formula & space group & functional & result \\
\hline
Cu5 La2 Zn12 & R-3m & r2SCAN & electrons per atom (filled shells, Zn 3d) 10; band centre from the Fermi level (filled shells, Zn 3d) -7.50 eV \\
F6 Mg1 Pd1 Zn1 & P-31c & r2SCAN & electrons per atom (filled shells, Zn 3d) 10; band centre from the valence band top (filled shells, Zn 3d) -3.72 eV; electrons per atom (filled shells, Pd 4d) 8.3; band centre from the valence band top (filled shells, Pd 4d) -1.27 eV; electrons per atom (filled shells, F 2p) 5.8; band centre from the valence band top (filled shells, F 2p) -3.54 eV \\